Crystal	Space group	Functional	Formation energy [eV per atom]
Ag₃Cu	P4/mmm	PBEsol	0.05